Calculated properties

Al4AsSb3 (space group I-42m), +1.2% biaxial strain in the (001) plane | PBE0@PBE | calculated band gap 2.10 eV
GeSi2N4 (space group Pm), -0.5% biaxial strain in the (100) plane | DFT (PBEsol) | calculated band gap 3.60 eV